- H-covered Si(001)-2×1 with unrebonded SB steps, reaction SiH3(g) + H* → SiH4(g) (abstraction by a radical) at a surface Si atom at a step's edge, 4.73 nm² cell: r2SCAN+rVV10 (remark: this method missed its lab check on barriers; a barrierless path may exist; the surface has already gained unpaired spins) activation barrier from the adsorbed state 0.26 eV, overall barrier height, largest energy difference between any state and a later, higher one, counting desorption 0.26 eV
- OH-terminated amorphous SiO2 (4.1 OH nm⁻²), MoCl5 adsorbed on a full inhibitor layer of butyltrihydroxysilane (bound by Si(nBu)(OH)3 + H* → SiC4H11O2* + H2O; 2.8 per nm²), slab cell with a surface area of 1.45 nm²: r2SCAN+rVV10 (remark: one patch of a glass that a learned potential made; the slab has a lower form) nearest-neighbour distance from the molecule's Mo to inhibitor O 2.22 angstrom, vertical distance of the precursor's Mo above the undisturbed layer's highest heavy atom -0.2 angstrom, q_Bader of the adsorbed molecule -0.10 e
- Ir (Fm-3m), H(i) migration, ignoring quantum-mechanical tunneling: r2SCAN + harmonic transition-state theory (remark: this method missed its lab check on activation energies) ratio of the diffusion coefficient of deuterium to that of hydrogen at 100 °C 2.05, ratio of the diffusion coefficient of deuterium to that of hydrogen at 400 °C 1.08, ratio of the diffusion coefficient of deuterium to that of hydrogen at 800 °C 0.85
- bare Ag(111), ordered monolayer of the thiol C4H10S (R-SH → RS* + ½ H2, R = butyl), 4.63 molecules per nm², 1 per cell: rev-vdW-DF2 (remark: without the metal adatoms that real thiolates bind) number of gauche defects in the tails 0 per cell, number of adsorbate–surface bonds averaged over the molecules 2 per molecule, mean bond length between adsorbate S and surface Ag 2.52 angstrom
- GaN(0001), with NH2 on three in four of the top Ga atoms and NH3 on the rest, after replacing 5.7 NH2 per nm² by F, 1.05 nm² cell: r2SCAN+rVV10 (remark: the polar slab has an unscreened field) broken back-bond count per simulation cell 0.0
- W(110) (clean surface), reaction Hf(NMe2)4 → Hf(NMe2)3* + NMe2* (Hf(NMe2)4 = tetrakis(dimethylamido)hafnium) at a full inhibitor layer of butyl(dimethylamino)dimethylsilane (bound by SiMe2(nBu)(NMe2) → SiC8H20N* + ½ H2; 2.0 per nm²), slab cell with a surface area of 1.48 nm²: rev-vdW-DF2//r2SCAN+rVV10 (remark: not checked against measurements) apparent activation energy relative to the separated reactants 1.98 eV, E_a from the adsorbed state 2.79 eV, ΔE_TS = E_TS(with inhibitor) − E_TS(without inhibitor), best site on each surface 4.98 eV
- bare TiN(100) vs. a-SiO2, σ(OH) = 4.1 nm⁻², initial uptake of tricarbonyl(trimethylenemethane)ruthenium after the inhibitor (dimethylamino)trimethylsilane (100 Pa; a layer with a one-molecule gap in each cell wherever it stays), p_precursor = 10 Pa: transition-state theory on r2SCAN+rVV10 (no better than guessing on published processes) (remark: this method missed its lab check on sticking probabilities; first steps on ideal surfaces, not a film's selectivity; one patch of a glass that a learned potential made; the reference surface relaxed to a lower form; the slab has a lower form; this approach missed its lab check on selectivity; uptake on SiO2 is rough) decimal log of the ratio of uptake rates on TiN(100) and on SiO2 at 150 °C 17.6
- gaseous RuFCl3, name: trichlorofluororuthenium: ωB97M-V//ωB97X-D3(BJ) (remark: a ground state's spin is unsure) lowest-energy spin multiplicity 1
- amorphous InGaZnO4 with a surface OH density of 6.9 nm⁻², F atom (bonded to Mo, and to In of the surface; one of 2 alike) of intact adsorbed MoF6, θ = 0.86 nm⁻²: r2SCAN on r2SCAN+rVV10 geometries (remark: one small patch, and a learned potential made the glass; the surface is metastable, as it has a lower form; at best metastable, as a reacted form is lower; a bond of the surface opens) ground-state partial charge on F from Bader analysis -0.70 e, Bader charge on core-ionised F, counting the hole's positive charge -0.02 e, Bader electrons gained by the adsorbate upon core-hole creation (overestimates the charge transfer) 0.20, initial-state F 1s CLS range over like atoms (max − min) 0.26 eV
- aminated m-HfO2(001) (3.8 μ-NH2/nm², 3.8 μ-OH/nm²) + 3.8 adsorbed HCl/nm², removal of one surface atom as H2O(g), A = 1.05 nm² per surface cell: r2SCAN+rVV10 (remark: not checked against measurements; a rebuilt layer, which a real surface needn't reach; an upper bound; the starting surface has a lower form) energy required for removal at the least strongly held site found, any ligands being taken from the surface 2.29 eV
- SiH3CH3 adsorbed on Si-terminated Mo3Si(110): RPBE//rev-vdW-DF2 (remark: the same calculation in rev-vdW-DF2 missed its lab check) surface binding energy of the adsorbate, E_b (negative if bound) -0.75 eV, formation energy taking CH4(g), SiH4(g) and H2(g) as reference states -0.43 eV
- indium zinc oxide (amorphous, 1 In per 3 Zn), O atom (neighbours Zn at 1.96 Å (which has 4 O), Zn at 2.01 Å (4 O), Zn at 2.12 Å (5 O), In at 2.21 Å (6 O); H at 2.19 Å; 2.19 Å from the defect) at interstitial H (charge 0; as H on metal; nearest metals Zn at 1.9 Å, Zn at 2.2 Å, Zn at 2.7 Å, Zn at 2.7 Å and Zn at 2.9 Å): LAK on r2SCAN geometries (remark: a learned potential made the glass; this form is never the stable one in HSE06) s-projected atomic spin population (PAW sphere) 0.008 electrons, n_p↑ − n_p↓ within the atomic PAW sphere 0.146 electrons